Relaxed structures from a DFT study of interstitial H at the perfect screw dislocation in InP (F-43m)

They can include metastable forms and reference structures, such as a clean host or a free molecule. Learned potentials proposed many of the starting structures, and made any amorphous part.

The defect in the dipole's cell (HIn288P288, charge +1), relaxed in r2SCAN:
577
Lattice="22.1075 -20.4519 2.0873 21.4886 20.4519 -2.0897 0 0 16.707" pbc="T T T"
In 31.322 10.649 -1.032
P 14.401 9.718 -0.79
P 28.897 9.853 -0.799
In 14.392 7.161 -0.701
P 26.487 6.437 -0.611
P 21.649 9.807 -0.57
In 16.806 10.588 -0.633
In 24.057 10.68 -0.616
P 16.806 13.146 -0.598
In 26.461 14.112 -0.643
P 19.251 6.376 -0.542
In 21.655 7.251 -0.524
P 24.051 13.237 -0.542
In 19.21 14.022 -0.508
In 19.279 3.824 -0.382
P 19.189 16.576 -0.344
In 21.588 17.463 -0.326
In 17.1 0.406 -0.043
In 42.378 0.419 0.024
P 21.499 20.008 -0.027
In 6.024 0.499 0.104
P 26.729 -3.814 0.421
In 14.699 -3.073 0.411
P 5.918 3.037 0.414
In 37.43 3.756 0.438
In 29.132 -2.962 0.521
In 31.337 0.04 0.578
P 35.016 2.836 0.598
P 12.347 -4.045 0.736
In 8.328 3.847 0.678
In 12.286 -6.562 0.814
P 8.33 6.414 0.785
P 31.632 -7.219 0.869
In 32.556 7.218 0.904
P 10.75 9.774 1.025
P 32.547 9.778 1.016
In 10.747 7.207 1.135
P 9.838 -7.247 1.178
In 34.031 -6.383 1.247
P 30.124 6.43 1.217
In 30.052 3.889 1.345
In 13.174 10.579 1.256
In 27.689 10.707 1.318
P 33.994 -3.783 1.355
P 13.231 2.889 1.38
P 15.617 6.336 1.423
P 27.696 13.267 1.41
P 11.15 -0.613 1.519
In 18.025 7.202 1.531
In 25.274 7.285 1.486
P 18.02 9.76 1.47
P 25.278 9.841 1.46
In 20.426 10.633 1.521
In 15.584 13.996 1.476
P 4.944 -3.782 1.641
In 36.435 -3.038 1.648
In 7.342 -2.875 1.561
P 27.688 2.985 1.618
In 15.627 3.777 1.585
P 22.871 6.407 1.571
P 20.418 13.19 1.578
In 22.823 14.065 1.566
P 20.493 2.965 1.737
In 22.888 3.853 1.727
P 22.791 16.617 1.745
P 36.257 -0.489 1.995
In 13.459 0.381 2.004
In 27.683 0.429 1.99
P 18.2 -0.468 2.113
P 25.317 -0.432 2.075
In 20.59 0.422 2.063
In 38.701 0.385 2.092
In 2.388 0.457 2.079
P 7.238 -0.355 2.17
P 20.81 -17.485 2.398
In 23.212 -16.598 2.408
P 23.091 -3.843 2.398
In 18.28 -3.017 2.387
P 15.882 -3.896 2.525
In 25.489 -2.966 2.464
P 38.652 2.924 2.495
In 4.721 3.876 2.52
P 23.183 -14.044 2.561
In 18.335 -13.258 2.599
In 25.591 -13.177 2.644
In 20.736 -9.826 2.613
P 20.723 -7.269 2.56
In 23.129 -6.397 2.572
P 15.92 -14.134 2.699
P 18.326 -10.699 2.663
P 25.589 -10.616 2.673
P 28.003 -7.183 2.731
In 15.891 -6.45 2.663
P 30.455 -3.761 2.727
In 11.037 -3.018 2.695
In 27.997 -9.745 2.819
P 9.554 3.124 2.839
In 33.813 3.772 2.802
In 13.484 -9.861 2.878
P 13.486 -7.307 2.917
In 30.426 -6.344 2.919
P 33.784 6.335 2.938
In 9.485 0.588 3.088
In 31.33 10.665 3.143
P 35.287 -7.314 3.311
In 8.627 -6.33 3.312
P 11.985 6.344 3.274
P 31.364 3.114 3.372
In 11.989 3.772 3.394
In 28.909 7.274 3.351
P 14.383 9.758 3.392
P 28.911 9.834 3.372
P 8.664 -3.757 3.512
In 31.221 0.599 3.46
In 14.394 7.194 3.48
In 16.798 10.603 3.543
In 26.458 14.101 3.527
In 32.834 -3.058 3.552
P 19.242 6.356 3.636
P 26.497 6.433 3.562
P 21.645 9.795 3.606
In 24.052 10.67 3.56
P 16.79 13.163 3.578
P 24.05 13.226 3.632
P 37.682 -3.898 3.707
P 16.852 2.917 3.721
In 26.497 3.881 3.708
In 21.645 7.239 3.652
In 19.199 14.033 3.671
In 40.083 -3.019 3.84
In 3.704 -2.948 3.775
P 24.105 3 3.83
In 19.258 3.8 3.798
P 19.167 16.589 3.839
In 21.57 17.473 3.857
P 40.002 -0.469 4.113
P 28.965 -0.395 4.098
In 16.893 0.381 4.138
P 14.456 -0.489 4.249
P 3.535 -0.415 4.16
P 21.8 -0.446 4.166
In 35.275 0.391 4.24
In 42.396 0.421 4.161
In 5.908 0.456 4.246
In 24.172 0.456 4.152
P 21.463 20.019 4.163
P 24.427 -17.45 4.478
In 19.577 -16.648 4.508
P 19.492 -3.876 4.485
In 21.888 -2.992 4.467
In 19.516 -6.429 4.645
P 26.731 -3.796 4.598
In 14.632 -3.034 4.586
P 5.944 3.018 4.593
In 37.438 3.783 4.636
P 19.553 -14.091 4.672
P 26.802 -14.021 4.738
In 21.962 -13.213 4.655
P 21.953 -10.654 4.703
In 24.364 -9.785 4.748
P 17.113 -7.304 4.736
P 24.354 -7.225 4.68
In 29.136 -2.925 4.7
In 14.716 -13.281 4.825
In 17.119 -9.858 4.766
In 26.763 -6.357 4.786
P 32.988 -0.653 4.78
P 35.032 2.896 4.829
In 29.211 -13.174 4.927
P 14.712 -10.73 4.921
P 29.208 -10.617 4.924
P 12.192 -3.78 4.885
In 8.327 3.962 4.901
In 12.229 -6.372 4.983
P 8.316 6.495 4.976
P 31.636 -7.256 5.05
In 32.549 7.215 5.077
In 31.629 -9.817 5.16
P 10.752 9.787 5.206
P 32.547 9.777 5.187
In 10.755 7.223 5.31
P 9.832 -7.221 5.358
In 34.086 -6.583 5.416
P 30.129 6.418 5.417
P 34.149 -4.062 5.51
In 30.107 3.862 5.544
In 13.174 10.586 5.475
In 27.682 10.696 5.48
P 13.214 2.826 5.591
P 15.609 6.313 5.594
P 18.017 9.754 5.639
P 25.274 9.831 5.633
P 27.678 13.251 5.584
In 7.366 -2.922 5.711
P 22.869 6.406 5.745
In 18.016 7.193 5.705
In 25.274 7.274 5.659
In 20.425 10.632 5.693
P 20.422 13.19 5.747
In 15.583 13.986 5.672
In 22.829 14.07 5.736
P 4.952 -3.799 5.81
In 36.502 -3.08 5.822
P 27.708 3.033 5.806
In 15.613 3.747 5.771
P 20.493 2.964 5.911
In 22.888 3.853 5.902
P 22.806 16.626 5.909
In 9.462 0.55 6.039
P 18.191 -0.481 6.21
P 36.575 -0.537 6.192
In 20.57 0.417 6.203
In 27.78 0.499 6.165
P 7.122 -0.416 6.297
P 25.396 -0.404 6.257
In 38.909 0.401 6.271
In 2.37 0.457 6.292
In 13.356 0.344 6.436
In 18.263 -3.025 6.546
P 20.806 -17.487 6.568
In 23.207 -16.605 6.578
P 23.108 -3.831 6.584
In 25.507 -2.944 6.648
P 23.183 -14.05 6.735
P 20.73 -7.26 6.744
P 15.869 -3.91 6.657
P 38.69 2.928 6.667
In 4.716 3.876 6.67
In 18.34 -13.245 6.779
In 25.591 -13.178 6.821
P 18.33 -10.689 6.848
P 25.582 -10.622 6.848
In 20.74 -9.818 6.793
In 15.888 -6.463 6.822
In 23.137 -6.388 6.754
P 15.929 -14.114 6.894
P 27.986 -7.211 6.901
P 30.413 -3.812 6.876
In 13.48 -9.864 7.014
In 27.994 -9.771 6.991
P 13.475 -7.308 7.012
P 32.968 -0.643 7.024
P 9.543 2.985 6.968
In 33.745 3.784 7.018
In 30.402 -6.375 7.084
In 11.042 -3.129 7.127
P 33.77 6.348 7.122
In 31.321 10.648 7.319
P 11.97 6.337 7.446
In 8.605 -6.353 7.5
In 32.844 -3.162 7.481
In 11.94 3.771 7.545
In 28.889 7.301 7.51
P 28.896 9.85 7.542
P 35.278 -7.309 7.572
P 11.151 -0.614 7.61
P 31.347 2.98 7.584
P 14.401 9.716 7.566
P 8.613 -3.795 7.725
P 26.49 6.432 7.741
In 14.393 7.16 7.654
In 16.807 10.587 7.721
In 24.057 10.68 7.733
In 26.46 14.114 7.702
P 19.252 6.375 7.812
In 21.656 7.25 7.829
P 21.649 9.806 7.782
P 16.806 13.145 7.756
P 24.051 13.237 7.809
In 19.21 14.022 7.846
P 37.671 -3.91 7.93
In 3.719 -2.933 7.941
P 16.886 2.933 7.903
In 26.499 3.88 7.904
In 40.069 -3.024 8.038
P 24.102 3.002 8.007
In 19.279 3.823 7.974
P 19.189 16.576 8.01
In 21.588 17.463 8.028
In 35.172 0.339 8.163
P 3.622 -0.395 8.334
P 21.762 -0.437 8.333
P 28.922 -0.42 8.296
In 17.101 0.405 8.313
In 24.15 0.455 8.3
P 21.5 20.008 8.327
P 14.771 -0.533 8.402
P 39.994 -0.48 8.376
In 42.379 0.419 8.379
In 6.024 0.499 8.457
In 31.257 0.554 8.543
In 21.872 -2.983 8.638
P 24.419 -17.446 8.654
In 19.598 -16.63 8.687
P 19.473 -3.866 8.657
P 19.565 -14.08 8.847
In 21.972 -13.208 8.83
In 19.505 -6.421 8.821
P 26.747 -3.805 8.775
In 14.698 -3.073 8.765
P 5.919 3.038 8.767
In 37.421 3.755 8.79
P 26.806 -14.018 8.916
P 21.96 -10.652 8.88
In 17.107 -9.849 8.945
In 24.368 -9.783 8.926
P 17.097 -7.29 8.915
P 24.359 -7.226 8.858
In 29.156 -2.931 8.88
In 14.7 -13.256 9.007
In 26.768 -6.361 8.961
P 35.018 2.831 8.967
In 8.328 3.847 9.032
In 29.208 -13.15 9.138
P 14.689 -10.694 9.098
P 29.214 -10.594 9.113
P 12.347 -4.046 9.089
P 8.33 6.414 9.139
P 31.632 -7.225 9.226
In 12.286 -6.562 9.167
In 31.641 -9.795 9.343
In 32.553 7.241 9.256
P 10.751 9.774 9.38
P 32.553 9.799 9.371
P 9.838 -7.248 9.529
In 10.748 7.207 9.489
In 34.031 -6.387 9.605
In 30.118 3.968 9.644
P 30.115 6.5 9.581
In 13.175 10.58 9.612
P 33.994 -3.792 9.718
P 13.231 2.89 9.734
In 27.685 10.721 9.655
P 15.618 6.336 9.778
In 25.275 7.288 9.833
P 18.021 9.76 9.824
P 25.279 9.845 9.809
P 27.695 13.278 9.755
In 15.586 13.995 9.831
In 7.342 -2.874 9.912
P 11.151 -0.613 9.872
In 15.627 3.778 9.939
P 22.873 6.408 9.923
In 18.026 7.202 9.884
In 20.428 10.633 9.874
P 20.419 13.19 9.931
In 22.825 14.065 9.918
P 4.944 -3.781 9.99
In 36.434 -3.042 10.001
P 27.741 3.02 9.975
P 20.495 2.967 10.093
In 22.891 3.854 10.083
P 22.793 16.617 10.098
P 36.255 -0.495 10.348
In 27.697 0.46 10.338
P 25.331 -0.417 10.426
In 13.459 0.382 10.357
In 20.593 0.424 10.425
In 38.697 0.383 10.447
In 2.388 0.458 10.433
P 18.203 -0.465 10.47
P 7.238 -0.354 10.523
P 20.813 -17.485 10.749
P 23.098 -3.837 10.75
In 18.282 -3.014 10.742
In 23.214 -16.597 10.761
In 25.497 -2.953 10.809
P 38.663 2.924 10.839
P 23.184 -14.043 10.915
P 20.726 -7.266 10.912
In 23.131 -6.391 10.925
P 15.884 -3.892 10.879
In 4.721 3.878 10.873
In 18.335 -13.257 10.952
In 25.591 -13.175 10.997
P 18.328 -10.698 11.016
P 25.589 -10.614 11.027
In 20.737 -9.823 10.966
In 15.895 -6.446 11.017
In 11.038 -3.016 11.048
P 15.923 -14.134 11.053
P 28.002 -7.181 11.084
P 30.457 -3.761 11.075
In 33.789 3.789 11.147
In 13.489 -9.851 11.231
In 27.997 -9.742 11.172
P 9.554 3.124 11.192
P 13.49 -7.299 11.271
In 30.424 -6.339 11.27
P 33.79 6.353 11.285
In 9.486 0.589 11.44
In 31.275 0.595 11.495
In 31.333 10.684 11.495
P 11.985 6.345 11.628
P 35.288 -7.314 11.669
In 8.628 -6.325 11.662
P 31.353 3.136 11.705
In 11.989 3.773 11.748
In 28.885 7.343 11.686
P 14.385 9.759 11.746
P 28.903 9.888 11.722
In 14.395 7.194 11.833
P 8.665 -3.753 11.864
In 32.824 -3.024 11.896
P 26.496 6.447 11.914
In 16.8 10.603 11.897
In 24.054 10.672 11.912
P 16.792 13.163 11.933
In 26.46 14.101 11.88
In 26.512 3.891 12.043
P 19.243 6.359 11.989
In 21.647 7.241 12.004
P 21.647 9.797 11.959
P 24.052 13.228 11.985
In 19.201 14.033 12.024
P 37.684 -3.899 12.061
In 3.705 -2.949 12.127
P 16.853 2.919 12.075
In 40.084 -3.02 12.194
P 24.119 3.008 12.184
In 19.258 3.802 12.152
P 19.169 16.589 12.192
In 21.571 17.473 12.211
P 29.038 -0.362 12.406
P 40.002 -0.469 12.466
P 3.536 -0.415 12.513
P 21.819 -0.438 12.524
In 16.894 0.383 12.493
In 42.396 0.421 12.514
In 24.196 0.464 12.511
P 21.464 20.019 12.516
P 14.457 -0.486 12.603
In 35.243 0.362 12.589
In 5.908 0.457 12.599
P 24.428 -17.449 12.831
P 19.499 -3.87 12.838
In 21.895 -2.985 12.819
In 19.584 -16.646 12.858
P 26.739 -3.784 12.945
In 14.635 -3.03 12.94
P 5.944 3.019 12.947
P 19.556 -14.089 13.024
In 21.965 -13.209 13.009
P 24.359 -7.218 13.032
In 19.522 -6.424 12.998
In 29.136 -2.886 13.028
In 37.46 3.788 12.975
P 26.803 -14.019 13.091
P 21.956 -10.651 13.056
In 17.124 -9.852 13.119
In 24.367 -9.779 13.101
P 17.118 -7.298 13.089
In 26.768 -6.346 13.137
P 32.917 -0.608 13.089
P 35.059 2.891 13.138
In 14.722 -13.273 13.176
P 12.194 -3.772 13.238
In 29.212 -13.171 13.28
P 14.718 -10.721 13.273
P 29.21 -10.615 13.276
In 12.233 -6.363 13.336
In 8.327 3.963 13.254
P 8.317 6.497 13.329
P 31.636 -7.25 13.402
In 32.565 7.245 13.414
In 31.63 -9.813 13.513
P 32.555 9.801 13.539
P 10.753 9.79 13.559
P 9.835 -7.205 13.712
P 30.12 6.53 13.749
In 10.755 7.225 13.664
In 34.083 -6.568 13.767
P 34.147 -4.043 13.849
In 30.084 4.006 13.766
In 13.173 10.591 13.827
In 27.679 10.707 13.845
P 13.213 2.827 13.945
P 15.61 6.313 13.947
P 27.678 13.26 13.944
In 25.272 7.282 14.009
P 18.019 9.755 13.993
P 25.273 9.837 13.99
In 20.427 10.632 14.047
In 15.583 13.988 14.025
In 7.367 -2.921 14.065
P 27.739 3.062 14.149
In 15.613 3.748 14.124
P 22.869 6.41 14.099
In 18.017 7.194 14.058
P 20.424 13.191 14.101
In 22.832 14.07 14.091
P 4.954 -3.798 14.163
In 36.504 -3.08 14.175
In 22.89 3.857 14.249
P 20.495 2.967 14.263
P 22.807 16.625 14.263
In 9.462 0.551 14.392
P 36.569 -0.535 14.539
In 27.853 0.521 14.463
P 18.197 -0.477 14.563
P 25.452 -0.38 14.612
In 20.577 0.421 14.556
In 38.906 0.403 14.621
In 2.371 0.456 14.646
P 7.122 -0.415 14.65
In 13.354 0.345 14.79
P 20.808 -17.487 14.921
In 23.209 -16.604 14.932
P 23.119 -3.82 14.937
In 18.268 -3.021 14.898
P 15.873 -3.904 15.01
In 25.517 -2.926 14.991
P 38.691 2.93 15.018
In 4.716 3.876 15.024
P 23.185 -14.048 15.088
In 18.345 -13.241 15.131
In 20.745 -9.812 15.146
P 20.736 -7.254 15.097
In 23.143 -6.379 15.105
P 15.934 -14.109 15.243
In 25.592 -13.176 15.174
P 18.335 -10.684 15.201
P 25.584 -10.619 15.201
In 15.894 -6.457 15.174
P 30.415 -3.794 15.219
In 27.997 -9.766 15.343
P 27.991 -7.205 15.252
P 9.543 2.986 15.322
In 33.86 3.811 15.295
In 13.489 -9.849 15.364
P 13.48 -7.296 15.365
In 30.406 -6.36 15.432
P 32.961 -0.59 15.365
In 11.043 -3.126 15.481
P 33.78 6.364 15.461
H 31.223 1.842 15.55
In 32.852 -3.139 15.816
P 31.367 3.228 15.839
P 11.97 6.338 15.799
P 35.277 -7.302 15.921
In 8.606 -6.348 15.857
In 11.94 3.772 15.899
In 28.884 7.307 15.881
P 11.15 -0.612 15.964
P 8.614 -3.792 16.08
In 26.493 3.886 16.233
P 37.671 -3.908 16.284
In 3.721 -2.935 16.296
P 16.885 2.933 16.256
In 40.07 -3.023 16.391
P 24.101 3.004 16.355
In 35.187 0.348 16.513
In 24.165 0.457 16.643
P 39.992 -0.478 16.726
P 3.623 -0.397 16.688
P 21.774 -0.434 16.683
P 28.93 -0.422 16.658
P 14.77 -0.533 16.754
P 24.419 -17.447 17.009
In 19.601 -16.629 17.041
P 19.477 -3.863 17.01
In 21.876 -2.981 16.989
P 19.565 -14.079 17.201
In 21.973 -13.208 17.183
P 21.96 -10.652 17.233
P 24.357 -7.228 17.212
In 19.509 -6.418 17.174
P 26.806 -14.018 17.269
In 17.112 -9.844 17.298
In 24.368 -9.785 17.28
P 17.1 -7.286 17.268
In 26.767 -6.372 17.314
In 14.712 -13.242 17.356
P 14.693 -10.684 17.449
In 29.208 -13.148 17.491
P 29.214 -10.592 17.466
In 31.641 -9.791 17.695
